Computed values

crystal	symmetry	case	theory	remark	result
Sr2HfZrO6	P4/mmm	under 5 GPa pressure	GGA-PBEsol	-	unit-cell edge length a 4.077 Å; cell length c 8.156 Å; crystal density 6.625 g/cm^3; average nearest-neighbor distance 2.204 Å; Zr-site bond length averaged over the 6 nearest neighbours 2.042 Å
RuNiCuAl2	I4mm	-	MACE-MPA-0 (machine-learned potential)	-	lowest Γ-point phonon frequency excluding acoustic modes (imaginary reported as negative) 135.3 cm⁻¹
HgMgSe2	P3m1	P3m1 order with 38% unlike pairs	RPBE	doubtful: it includes the strain energy of another functional's geometry	ΔHf -0.60 eV atom⁻¹
GeSi6C	Pm	under uniaxial strain of +1.6% in the [010] direction	GGA-PBEsol	-	unit-cell edge length a 6.043 Å; cell length b 3.682 Å; cell length c 6.351 Å; crystal density 2.975 g/cm^3; average nearest-neighbor distance 2.150 Å; smallest first-neighbour distance of carbon 1.932 Å
CuTiO2	R-3m	+3% (0001) biaxial strain	GGA-PBEsol	-	cell volume per atom 11.4 A^3/atom
ScLaBiFeO6	R3	-	GGA-PBEsol	not the ground state	largest local spin magnetic moment μ_spin 3.671 μB
Ti2Fe4SnC	P4/mmm	under 12 GPa pressure	GGA-PBEsol	doubtful	density of electronic states g(E) within roughly 0.2 eV on either side of the Fermi level 0.271 states/eV per atom
ordered GaTe0.25Se0.75	P3m1	+2.25% axial strain along [11-20] at fixed cross-section	LDA	-	strain energy Es 3.567 meV per atom; uniaxial stress σ (positive in tension) 1.977 GPa
Na2HgI4	I-4	-1% (001) biaxial strain	GGA-PBEsol	-	cell volume per atom 41.6 A^3/atom
wurtzite MgTe	-	+1.2% (0001) biaxial strain	GGA-PBEsol	-	strain energy Es 1.706 meV per atom; direction-averaged in-plane stress σip (positive for tension) 0.687 GPa
Ga8SnGeO16	P-1	-	MACE-MPA-0+D3(BJ) (machine-learned potential)	without LO-TO splitting	highest optical phonon frequency at Γ 742 cm⁻¹
SrGdFe2O5	Pmc2_1	-	PBE+U	-	ΔHf -2.57 eV atom⁻¹